Simulation summary

Sb substituting for Si at the (101) twin boundary in MnP-type NiSi, substituting for Si 3.2 Å from the boundary plane, one solute atom per 1.01 nm² by DFT-r2SCAN (remark: not checked against measurements) => ΔE_seg from a substitutional site in bulk NiSi (negative = attractive) -0.25 eV